Simulation summary

- Sn4S4SeTe3 [P3m1], +1% biaxial strain in the (0001) plane: r2SCAN-L mean density of states in a window of roughly ±0.4 eV centred on E_F 0.239 states/eV per atom
- CdZn2HgSe3Te [Cm], ordered Cm structure with 50% unlike-atom pairs: DFT-r2SCAN calculated E_gap 0.58 eV
- PdAu6In2 [C2/m]: SCAN mean density of states in a window of roughly ±0.2 eV centred on E_F 0.271 states/eV per atom
- Ga3AlBP5 [R3m]: DFT-PBEsol Θ_D (elastic) 490.5 K, hole effective mass m_h* harmonically averaged over directions 0.251 m_e
- NbWSe2Te2 [P3m1], +0.5% biaxial strain in the (0001) plane: r2SCAN+rVV10 out-of-plane strain ε_⊥ for the (0001) orientation -0.230 %
- TiTaCo [Fmmm], +3% biaxial strain in the (010) plane: EAM (force field) average volume per atom 16.0 A^3/atom
- Ba2OHI [P-1], ordered P-1 structure with 43% unlike-atom pairs: DFT-HSE06 (remark: doubtful: it includes the strain energy of another functional's geometry) E − E(C2/m ordering) -3.779 meV per atom
- monoclinic AlNbO4 [C2/m], under uniaxial strain of +0.8% in the [010] direction: PET-OMat-S (machine-learned potential) average volume per atom 12.3 A^3/atom
- IrPt2PdSi4 [Pm]: SevenNet-l3i5 (machine-learned potential) heat of formation -0.66 eV per atom
- KLaHf2O6 [Amm2]: TPSS hole effective mass m_h* harmonically averaged over directions 1.357 m_e
- Hf2VS2Se4 [P-3m1], under uniaxial strain of +1.6% in the [0001] direction: DFT (LDA) net magnetic moment μ 0.12 μB per atom
- cassiterite (SnO2), +3% (100) biaxial strain: DFT-r2SCAN hole effective mass m_h* harmonically averaged over directions 1.678 m_e, strain energy per atom 18.90 meV per atom, mean in-plane stress (negative in compression) 8.240 GPa
- Al4GeSb2Se [I-42m], in the Ga4GeSb2Se lattice: DFT-PBEsol elastic stiffness constant C13 44.67 GPa, elastic stiffness constant C33 85.83 GPa, elastic stiffness constant C44 37.87 GPa, Poisson's ratio ν_H in the Hill approximation 0.283, speed of sound (longitudinal, polycrystalline) 4.948 km s⁻¹, aggregate shear-wave velocity V_S 2.721 km s⁻¹
- AlPGeS [P3m1]: HSE06+D3 average volume per atom 22.2 A^3/atom
- Ta5Al [Cmmm], under uniaxial strain of +2.25% in the [010] direction: EAM (force field) (remark: doubtful: it relaxed to a cell whose proportions differ from the given one's by over 8%) average volume per atom 18.3 A^3/atom
- CS2 [Cmce], pressurized to 4 GPa: GW (G₀W₀@HSE06) calculated E_gap 4.20 eV
- ZnS [P63mc], under uniaxial strain of -1.2% in the [11-20] direction: DFT-PBEsol electron band mass 0.17 m_e; vs lab value: unstrained ZnS (phase not stated): electron mass 0.28 m_e (300 K)
- SiSSe [P21/c], -1% uniaxial strain along [001]: rev-vdW-DF2 (remark: doubtful) electron band mass 0.73 m_e
- V4SSe6Te [Cm], on the lattice of Mo4SSe6Te: rev-vdW-DF2 net magnetic moment μ 0.29 μB per atom
- C6H6INO [P21]: HSE06+D3(BJ) calculated E_gap 4.44 eV
- Sr2NiCu [P63/mmc]: MACE-MPA-0 (machine-learned potential) min. optical phonon freq. at Γ (imag. as negative) 19.29 cm^-1
- SnGe4Te5 [C2/m]: SevenNet-l3i5 (machine-learned potential) bulk modulus K 47 GPa
- Cr6Al2GaB6 [C2/m], +1% (100) biaxial strain: DFT-r2SCAN mean density of states in a window of roughly ±0.4 eV centred on E_F 0.612 states/eV per atom, strain energy per atom 3.083 meV per atom, mean in-plane stress (negative in compression) 5.303 GPa
- CrAl [Fd-3m], +3% (110) biaxial strain: evGW0@r2SCAN calculated E_gap 0.66 eV